First-principles data

| crystal | symmetry | theory | formation energy [eV per atom] |
|---|---|---|---|
| Gd3 Nb1 O7 | Ama2 | r2SCAN | -3.56 |
| Os1 Ru1 W1 | Cmcm | r2SCAN | -0.01 |
| Li1 Pt2 Y1 | Fm-3m | r2SCAN | -0.93 |
| C1 S2 Sc3 | P-3m1 | r2SCAN | -1.74 |
| F1 Mo1 O5 V1 | P2<sub>1</sub> | r²SCAN+U | -2.16 |
| Cs4TlPb2BiO6 | P21 | HSE06 | -1.15 |
| Ca4 N4 Si1 | P-43m | PBEsol | -0.83 |
| ordered Mg<sub>0.5</sub>Zn<sub>0.5</sub>Sb<sub>2</sub> | F222 | r2SCAN | -0.13 |